sapphire (Al$_2$O$_3$), Hf-Zr pair (HfAl–ZrAl), charge -1, spin 1/2, about C1 symmetry, nucleus: Al with 6 O at 1.74 to 2.06 Å, 3.33 Å from the atom with the most spin, mean of 2 alike by DD-PBE0 on HSE06 geometries => ²⁷Al quadrupolar coupling constant -10.3 MHz, local spin population from Voronoi analysis 0.003 electrons
wurtzite AlN, B-Si pair (BAl–SiAl), charge 0, spin 1/2, about C1 symmetry, nucleus: Al with 4 N at 1.88 to 1.94 Å and 1 B at 2.46 Å, 2.46 Å from the atom with the most spin by HSE06 => ²⁷Al quadrupolar coupling constant -2.09 MHz, nuclear quadrupole coupling asymmetry η 0.23, local spin population from Voronoi analysis 0.072 electrons, s-projected spin magnetization within the atom's PAW sphere -0.001 electrons, atomic p spin population ρ$_p$ (PAW sphere) 0.011 electrons, d-projected spin magnetization within the atom's PAW sphere 0.015 electrons
ferroelectric orthorhombic HfO$_2$, Al-H pair (Al$_\text{Hf}$–H$_\text{i}$), charge -1, spin 1/2, about C1 symmetry, nucleus: Al with 6 O at 1.87 to 2.04 Å, part of the defect, 3.9 Å from the atom with the most spin by HSE06 (remark: this charge is never the stable one; the electron may be partly the host's own) => ²⁷Al quadrupolar coupling constant 3.01 MHz, nuclear quadrupole coupling asymmetry η 0.75, local spin population from Voronoi analysis 0.000 electrons